Simulation summary

With HSE, we obtain for a (001) slab of TlPO₃ [#14] (12.1 Å thick film) an average nearest-neighbor distance of 1.771 angstrom, a slab thickness between the outermost nuclei of 10.14 angstrom and a min. internuclear distance of 1.476 angstrom. Calculations on the (101) surface of Al8Si [I4/mmm] (7.2 Å film) with r²SCAN yield an average nearest-neighbor distance of 2.700 angstrom, a slab thickness between the outermost nuclei of 5.925 angstrom and a min. internuclear distance of 2.684 angstrom. Calculations on the (001) surface of RhPt8Al2 [C2/m] (11.8 Å film) with r²SCAN yield an average nearest-neighbor distance of 2.604 angstrom, a slab thickness between the outermost nuclei of 11.05 angstrom and a min. internuclear distance of 2.501 angstrom. With r²SCAN, we obtain for a (001) slab of NbNi₄ [#74] (12.2 Å thick film) an average nearest-neighbor distance of 2.423 angstrom, a slab thickness between the outermost nuclei of 10.88 angstrom and a min. internuclear distance of 2.336 angstrom. With r²SCAN, we obtain for a (110) slab of CoPt₃ [#47] (8.8 Å thick film) an average nearest-neighbor distance of 2.655 angstrom, a slab thickness between the outermost nuclei of 6.759 angstrom and a min. internuclear distance of 2.590 angstrom. Calculations on a (10-10) film of Ba2LaAg6 (about 7 Å thick ({11-20} on the underlying hexagonal axes), with Cd for the outermost Ag) with GGA-PBEsol yield an average nearest-neighbor distance of 2.966 angstrom, a geometric thickness (center to center of the outermost atoms) of 4.894 angstrom and a distance from a substituent to the closest unsubstituted atom of the slab of 2.815 angstrom. With HSE, we obtain for a (112̄0) slab of MgLa₂MnO₆ [#148] (8.2 Å thick film) an average nearest-neighbor distance of 1.968 angstrom, a slab thickness between the outermost nuclei of 7.463 angstrom and a min. internuclear distance of 1.771 angstrom. Calculations on a (100) slab of TlFeSe₂ [#12] (10.3 Å thick film) with r²SCAN (remark: not the ground state; doubtful) yield an average nearest-neighbor distance of 2.440 angstrom, a slab thickness between the outermost nuclei of 9.215 angstrom and a min. internuclear distance of 2.230 angstrom.